Computed values

Calculations on ScNi2Si2 (I4/mmm) with r²SCAN yield a free-carrier plasma frequency of 5.1 eV, a root mean square electron velocity on the Fermi surface of 0.45 ×10⁶ m/s, a density of states at the Fermi level for both spins of 0.67 per eV per atom, a total e–ph coupling constant of 0.35, a transport e-ph coupling strength (λ<sub>tr</sub>) of 0.40 and a λ<sub>tr</sub>-weighted median phonon energy of 21 meV.
Calculations on intermetallic BaBi<sub>3</sub> (Pm-3m) with PBEsol with spin–orbit coupling yield a free-carrier plasma frequency of 4.6 eV, a root mean square electron velocity on the Fermi surface of 0.67 ×10⁶ m/s, a density of states at the Fermi level for both spins of 0.58 per eV per atom, a total e–ph coupling constant of 1.35, a transport e-ph coupling strength (λ<sub>tr</sub>) of 1.44 and a λ<sub>tr</sub>-weighted median phonon energy of 3.9 meV.